compound	symmetry	method	modulus of rigidity [GPa]	E [GPa]	Poisson's ratio σ	calculated density [g/cm^3]	bulk modulus of elasticity [GPa]	universal anisotropic index	expt.
KU$_{2}$(PO$_{4}$)$_{3}$	R-3c	r2SCAN+U	28.5	76.2	0.34	4.36	77.4	0.28	-
SrPd$_{2}$AsP	I4/mmm	r2SCAN	36.2	96.4	0.33	7.03	96.3	0.15	-
ErMn2O5	Pbam	r2SCAN+U	93.6	239	0.28	6.90	173	0.37	density 6.81 g/cm³ (X-ray)
Pb$_{2}$P$_{2}$O$_{7}$	P-1	r2SCAN	22.5	58.7	0.31	6.29	46.3	2.5	density 6.52 g/cm³